Computed values

[DFT-r2SCAN] Cd2Mg8Se3STe6 (Pm): mean electron mass = 0.20 m_e
[HSE06+D3] orthorhombic CIN (No. 59), 1.5 GPa (remark: doubtful): mean electron mass = 0.83 m_e
[DFT-r2SCAN] alpha-silver gallate, under uniaxial strain of +1.6% in the [0001] direction, other dimensions fixed: mean electron mass = 0.33 m_e
[EV93] monoclinic BaSiSe₃ (No. 12): mean electron mass = 0.79 m_e
[DFT-HSE06] KBaHgBi (F-43m): mean electron mass = 0.19 m_e
[MN15-L] 2H-YCuO₂, (0001) in-plane biaxial strain of -4.5%: mean electron mass = 0.66 m_e
[mBJ] K5AgO2Se (P4/mmm), on the lattice of K5AgO2Po: mean electron mass = 0.71 m_e
[DFT-PBEsol] LiAgSn2Te2F2 (P-4m2): mean electron mass = 0.23 m_e
[DFT-r2SCAN] tetragonal Cs₂InH₄F (No. 123): mean electron mass = 0.48 m_e
[SCAN+rVV10] RbNa2VO4 (I-42m), on the lattice of KNa2VO4: mean electron mass = 2.25 m_e
[DFT-r2SCAN] alpha-nickel(II) molybdate (No. 12), (100) in-plane biaxial strain of +2.4% (remark: doubtful): mean electron mass = 1.94 m_e
[DFT-PBEsol] rhombohedral In₄AlP₄As (No. 160), (11-20) in-plane biaxial strain of -1%: mean electron mass = 0.06 m_e
[mTASK] CdHgS2 (Pna21): mean electron mass = 0.16 m_e
[r2SCAN+D3(BJ)] monoclinic La₄SiGeBr₄ (No. 10), +3.6% [100]/[010] shear strain (remark: doubtful): mean electron mass = 0.36 m_e
[DFT-r2SCAN] orthorhombic selenium(IV) oxide (SeO₂) (No. 43): mean electron mass = 0.61 m_e
[DFT-PBEsol] RbCaSbCl6 (P312): mean electron mass = 1.17 m_e
[DFT (LDA)] Ca4BiSe2Cl (I4/mmm) (remark: doubtful): mean electron mass = 0.29 m_e
[DFT-r2SCAN] BaSrCdP2 (Cmc21), on the lattice of BaSrZnP2 (remark: doubtful): mean electron mass = 0.39 m_e
[r2SCAN+D3(BJ)] hexagonal indium(II) sulfide (InS) (No. 194), 2 GPa: mean electron mass = 0.17 m_e; vs experiment: InS (orthorhombic, Pnnm) at ambient pressure: electron mass = 0.4 m_e
[WC] HgZn4Te5 (R3m), +1% uniaxial strain along [0001]: mean electron mass = 0.05 m_e
[vdW-DF-cx] monoclinic stannous oxalate (SnC₂O₄) (No. 15), (001) in-plane biaxial strain of -1% (remark: doubtful): mean electron mass = 4.06 m_e
[rev-vdW-DF2] GeAsSe (Pnna): mean electron mass = 0.32 m_e
[TM] monoclinic C₆H₁₈BGaO (No. 14), 0.5 GPa: mean electron mass = 0.92 m_e
[vdW-DF] cubic selenium(VI) fluoride (SeF₆) (No. 229), 6 GPa: mean electron mass = 0.66 m_e